Computed values

Crystal & Space group & System & Functional & μn computed using full matrix elements [cm² V⁻¹ s⁻¹] \\
\hline
orthorhombic WMoS4 & Pmma & carriers: electrons & full matrix elements in PBEsol, on HSE06's bands & 34 \\
tetragonal Be2Si2C3 & I-4m2 & carriers: electrons & full matrix elements in PBEsol, on HSE06's bands & 1600 \\
tetragonal Cd4BeTe5 & I-4 & - & full matrix elements in PBEsol, on HSE06's bands & 1000 \\
alpha-SnS & - & carriers: electrons & full matrix elements in PBEsol, on HSE06's bands & 160 \\